H-covered diamond(111), reaction H* + H* → H2(g) (recombinative desorption) at two neighbouring top atoms (C-H and C-H), computational cell spanning 0.88 nm^2
functional: rev-vdW-DF2//r²SCAN+rVV10
remark: r2SCAN+rVV10 missed its lab check on barriers; a spin crossing wasn't calculated; a structure isn't fully relaxed; its electronic state is in doubt
reverse energy barrier from the product state before desorption: -0.15 eV

gaseous NCl3⁻, doublet, much stretched, anion of: nitrogen trichloride
functional: ωB97X-D3(BJ)
shortest nitrogen–chlorine distance: 1.717 Å

Ru (single atom) / pristine free-standing graphene, adsorption site, 72-atom periodic sheet
functional: r²SCAN+rVV10
work function of the atom-bearing side: 3.82 eV

aqueous cleavage of the Ga-O bond of Ga(OH)2(H2O)-OZn(OH)(H2O)2 (a cluster model of an oxide of In, Ga, Zn or Sn, such as IGZO or ITO) by OH⁻, hydrolysis reaction, 3 additional explicit waters, etchant concentration 1 mol/L
functional: PBE0-D3(BJ)/SMD//B3LYP-D4
remark: this method missed its lab check; the change with temperature is unreliable; the metal has fewer neighbors than in many solids, so may react far more easily than its film; the metal may hold too few waters; ωB97M-V's barriers on metals are below measured ones; forms with a further bridge, which can be much lower, were left out
log10(k_Eyring/s⁻¹) per bond at 80 °C with 1 mol/L etchant: 6.6

cubic BAs [F-43m], Sn on B's site, charge +1, no free-carrier scattering, 1e20 defects/cm³
functional: r²SCAN + T-matrix and Boltzmann transport
remark: this method missed its lab check on dopants that give free carriers
phonon thermal conductivity degradation (T = 300 K): 90 %
defect-induced thermal resistivity at 300 K: 6.5 m K/kW

clean Cu(111), reaction Ru(tmm)(CO)3 → Ru(tmm)(CO)2* + CO* (Ru(tmm)(CO)3 = tricarbonyl(trimethylenemethane)ruthenium) at a full inhibitor layer of 1,3-dimethylimidazol-2-ylidene (bound by IMe → C5H7N2* + ½ H2; 3.4 per nm²), 1.48 nm² periodic slab model
functional: rev-vdW-DF2//r²SCAN+rVV10
remark: not checked against measurements
ΔE_rxn (separated reactants → adsorbed products): -0.02 eV

gaseous Zn(NEt2)2, name: bis(diethylamido)zinc
functional: ωB97M-V without VV10//ωB97X-D3(BJ)
remark: not checked against measurements
α_iso (static, electronic): 21.7 Å^3

amorphous In-Zn oxide (In:Zn = 1:3), O atom (neighbours Zn at 1.84 Å (which has 3 O), Zn at 2.01 Å (4 O), Zn at 2.08 Å (4 O), Zn at 2.35 Å (5 O); 3.54 Å from the defect) at an O vacancy (charge +2; the missing O was bonded to 1 In and 3 Zn; nearest metals In at 2.1 Å, Zn at 2.3 Å, Zn at 2.7 Å, Zn at 3.1 Å and Zn at 3.2 Å), 1 eV broadening, energy scale calibrated to ZnO's measured peak
functional: r²SCAN with half a core hole
remark: not checked against measurements; a learned potential made the glass
maximum cross-section σ_max of the 1st of 3 O K-edge absorption peaks: 1.08 Mb
oxygen K-edge photoabsorption cross section at peak 2 of 3: 0.65 Mb
maximum cross-section of the 3rd of 3 peaks in the O K-edge absorption spectrum: 0.56 Mb

MoP [P-6m2], free-standing 0.84 nm thick (10-10) film, 6 atomic layers, unlike faces with the top one P-terminated, with 9.7 Cl atoms/nm² adsorbed in an ordered layer on the top face, 300 K, current along [0001]
functional: PBEsol + non-self-consistent spin-orbit coupling on rescaled r²SCAN geometries
remark: not checked against measurements; the adsorbed atoms are so close that they probably repel and overlap
ballistic conductance per unit width at E − EF = -0.2 eV: 7.48 G₀/nm
ballistic conductance per unit width at E − EF = -0.1 eV: 8.08 G₀/nm
ballistic conductance per unit width at E − EF = +0.1 eV: 7.12 G₀/nm
ballistic conductance per unit width at E − EF = +0.2 eV: 6.09 G₀/nm

amorphous indium gallium zinc oxide with an atomic ratio of In:Ga:Zn = 1:2:1, O atom (bonded to 1 In, 1 Ga and 2 Zn; 3.39 Å from the defect) at an O vacancy holding two H (charge 0; as two H on metals; the missing O was bonded to 1 In, 2 Ga and 1 Zn; nearest metals Zn at 1.9 Å, Ga at 2.0 Å, In at 2.2 Å, Ga at 3.0 Å and Ga at 3.2 Å)
functional: HSE06 on r²SCAN geometries
remark: such values missed their lab check; a learned potential made the glass; includes a lasting rearrangement of the glass
NQCC C_Q for ¹⁷O: 3.68 MHz

perovskite SrTiO3 with 4 Ba for Sr in 8 formula units, one quasi-random cell, (001) film at -1% biaxial strain, space group P42mc
functional: r²SCAN+rVV10
remark: not checked against measurements; for one orientation of the dopants
maximum O displacement from the ideal position: 0.07 Å

4H-SiC, B_i center, spin magnetic moments of 1 and 0 μB in charge states 0 and -1, respectively
functional: HSE06
remark: one charge is never the lowest (negative U)
transition level ε(0/−) measured from the VBM: 2.26 eV
transition level ε(0/−) measured down from the CBM: 0.88 eV

gas-phase formation of NbHCl4 and BH2Cl from NbCl5 and BH3 via ligand exchange
functional: collision-limit rate theory on r²SCAN-D4//ωB97X-D3(BJ)
remark: not checked against measurements; no saddle was found, and the real rate may be far lower
upper-bound log₁₀[k∞(100 °C)/(cm³ molec⁻¹ s⁻¹)]: -9.6
upper-bound log₁₀[k∞(200 °C)/(cm³ molec⁻¹ s⁻¹)]: -9.4
upper-bound log₁₀[k∞(300 °C)/(cm³ molec⁻¹ s⁻¹)]: -9.3
upper-bound log₁₀[k∞(400 °C)/(cm³ molec⁻¹ s⁻¹)]: -9.2

oxygen interstitial (O_i) in amorphous In-Ga oxide with In:Ga = 3:1, site with a peroxide configuration at q = 0, one O bonded to two In (2.20, 2.24 Å), the other to Ga (1.89 Å) and In (2.14 Å)
functional: r2SCAN
remark: a learned potential made the glass; not checked against measurements, and a related check on crystals missed; the RPA puts such levels lower in energy; one site in one model
transition level ε(0/2−) measured down from the CBM: 0.42 eV

O-site F dopant in low-density a-InGaZnO4 (5.53 g/cc), O site originally coordinated by Ga (1.91 Å) and three Zn (2.01, 2.03, 2.19 Å), EF at the CBM, referenced to ½F2 and ½O2
functional: DD-PBE0
remark: a learned potential made the glass; not checked against measurements; one site in one model
E^f (q = +1): -0.63 eV
E^f (q = -1): -0.53 eV

P21/c monoclinic phase of ZrO2 with Si dopants occupying 3.12% of cation sites, stress-free, Zr31SiO64 SQS supercell, one configuration
functional: r2SCAN
average clamped static dielectric constant: 19.5
smallest principal component of the clamped static dielectric tensor: 16.4
intermediate principal value of the clamped static dielectric tensor: 20.0
greatest principal value of the static relative permittivity tensor at zero strain change: 22.1

a-SiO_x with x = 1.75 (simulation cell: Si40O70), one Ar atom, at the bottleneck of one simulation cell, within a ring of 7 Si and 7 O, centered 1.89 Å from the nearest atom of the unperturbed glass, shortest contact Ar···O 2.57 Å
functional: rev-vdW-DF2 on r²SCAN+rVV10 geometries
remark: not checked against measurements; the glass is a bond-switching model
bottleneck energy of the easiest permeation path through the glass, relative to the permeant in vacuum: 1.57 eV
diffusion activation energy ED (maximum along the most favourable pathway through the glass, measured from the most stable site): 1.79 eV

individual Zr atom on a free-standing 1H-MoS2 membrane with a hole of one Mo atom and the six S atoms bonded to it
functional: r²SCAN+rVV10
remark: not checked against measurements; the saddle is unconfirmed; may not be converged; the empty opening is metastable; leaving the opening costs more
penetration barrier through the sheet from the landing site: 0.44 eV

bare rutile TiO2(110), 1.15 nm² cell
functional: r²SCAN+rVV10
remark: sensitive to the slab's thickness
valence band maximum of the slab's upper half relative to vacuum: -7.93 eV
E_CBM − E_vac for the slab's top half: -5.29 eV

benzene adsorbed on amorphous SiO2 with 4.1 OH per nm², coverage 0.69 per nm², intact
functional: r²SCAN+rVV10
remark: this method missed its lab check; one small patch, and a learned potential made the glass; the surface is metastable, as it has a lower form
energy of adsorption, negative when adsorption is favorable: -0.66 eV

clean C54-TiSi2(001) surface, tetrakis(tert-butoxo)hafnium adsorbed, 1.57 nm² periodic slab model
functional: RPBE//r²SCAN+rVV10
remark: not checked against measurements; the slab has a lower form
molecular adsorption energy, E(surface + molecule) − E(surface) − E(molecule): 0.69 eV

clean NiAl(110) surface, surface Ni atom (bonded to 6 Al and 4 Ni, and to N of the adsorbate; 0.2 Å below the adsorbate-free surface's top heavy atom) beside intact adsorbed Co(CO)3(NO), adsorbate coverage of 1.08 per nm²
functional: r²SCAN+rVV10
distance from Ni to its nearest bonded Al neighbour: 2.37 Å
longest Ni–Al bond: 2.69 Å
smallest bonded Ni–Ni distance: 2.68 Å
longest Ni-Ni bond distance: 3.00 Å
d(Ni–N_ads): 1.87 Å

periclase (MgO), Nb_Mg center, q = +3
functional: HSE06
Nb–O interatomic distance (6 closest O neighbours): 1.98 Å
harmonic niobium–oxygen stretch constant for the 6 closest oxygen atoms: 7.6 eV/Å²

wz-Al0.75Sc0.25N with Si and compensating vacancies on 18.8% and 6.25% of the cation lattice sites, respectively, stress-free, Al24Sc12Si9N48 SQS supercell, one configuration
functional: LDA
ε11^S (static, ⊥ c): 9.84
ε33^S (static): 16.63

Rh [Fm-3m, #225], freestanding 1.76-nm-thick (111)-oriented thin film, slab of 8 atomic layers, ordered O adlayer (8 atoms/nm²) on the top surface
functional: PBEsol on rescaled r²SCAN geometries
remark: not checked against measurements; for the clean film: the relaxation wasn't fully converged
oxygen adsorption energy ΔE_ads per adatom (referenced to ½ O2, negative if favorable, without zero-point correction): -2.07 eV

BiAuLi2 [F-43m, #216], r2SCAN-relaxed structure
functional: r²SCAN + Boltzmann transport with a constant relaxation time
remark: this method missed its lab check on Hall coefficients for a constant mean free path; the lattice has imaginary phonons at 295 K in one or more functionals
normal Hall coefficient at 295 K (low field, negative for n-type conduction): -8.99 ×10⁻¹⁰ m³/C

clean Mo(110), C atom (in C2H5Zn; bonded to 3 H and C) of the adsorbed product of the step ZnEt2 → ZnEt* + Et*, adsorbate coverage of 0.89 per nm²
functional: RPBE ΔSCF on r²SCAN+rVV10 geometries
remark: its lab check passed, but had no case like this; the product may have lower forms; a charge-transfer final state, so the main line may lie higher
binding energy of the C 1s photoemission line (zero at the Fermi level, calibrated using one measured line): 284.40 eV

beta-Si3N4, Sb_Si center, 1E20 defects/cm3 of charge -1, Sb shifted off its lattice site (interstitial-like, adjacent vacancy), phonon scattering by carriers not included
functional: HSE06 (partly with r²SCAN force constants) + T-matrix and Boltzmann transport
remark: the same calculation in r2SCAN missed its lab check on dopants that give free carriers; this method makes the pure crystal's conductivity far too high
mean rate of pure mass-difference scattering of phonons by defects at 2 THz: 1.9 ns⁻¹
mean rate of pure mass-difference scattering of phonons by defects at 3 THz: 19 ns⁻¹
mean rate of pure mass-difference scattering of phonons by defects at 4 THz: 76 ns⁻¹
mean rate of pure mass-difference scattering of phonons by defects at 6 THz: 190 ns⁻¹
mean rate of pure mass-difference scattering of phonons by defects at 8 THz: 89 ns⁻¹
mean rate of pure mass-difference scattering of phonons by defects at 12 THz: 66 ns⁻¹

CuAl2 [I4/mcm], Si migration by the vacancy mechanism, on Al's site, paired with a vacancy of Al, rich limits set by the pure elements or spontaneous vacancies, ignoring other compounds
functional: r2SCAN
remark: this method missed its lab check; an upper bound; diffusion in real samples may be far faster
Ea for diffusion, equilibrium cv, Cu-rich: 1.85 eV
Ea for diffusion, equilibrium cv, Al-rich: 2.09 eV

the gas-phase dissociative ionization e⁻ + TiF4(CO) → TiF3(CO) + F⁺ + 2 e⁻
functional: B2GP-PLYP-D3(BJ)//ωB97X-D3(BJ)
remark: not checked against measurements
reaction threshold energy from thermochemistry at 0 K: 22.94 eV

amorphous indium gallium zinc oxide with an atomic ratio of In:Ga:Zn = 2:1:2, In atom (neighbours O at 2.04, 2.04, 2.13, 2.15 and 2.59 Å; nearest metal In at 3.12 Å; 3.61 Å from the defect) at an O vacancy holding one H (charge 0; as H on metal; the missing O was bonded to 2 In and 1 Zn; nearest metals Zn at 1.8 Å, In at 2.1 Å, In at 2.4 Å, Zn at 2.9 Å and Ga at 3.6 Å)
functional: r2SCAN
remark: not checked against measurements; a learned potential made the glass; this method's Ga and In couplings were 30 to 70% too small in two measured radicals; the isotropic part lacks core polarization; this form is never the stable one in HSE06
a_iso(¹¹⁵In): -25.7 MHz
smallest-magnitude principal value of the ¹¹⁵In hyperfine tensor: -24.0 MHz
intermediate-magnitude principal value of the ¹¹⁵In hyperfine tensor: -26.4 MHz
principal hyperfine parameter Aii of ¹¹⁵In (largest in magnitude): -26.8 MHz

clean Si(001)-(2×1) with a single substitutional Sn in the top layer, at the nearest equivalent site not directly bonded to the reaction site, reaction PH3(g) → PH2* + H* (dissociative adsorption) at the two atoms of one dimer (bare Si and bare Si), 2.36 nm² simulation cell
functional: RPBE//r²SCAN+rVV10
remark: not checked against measurements; the adsorbed state is at another site
E_ads of the unreacted molecule (negative = bound): -0.80 eV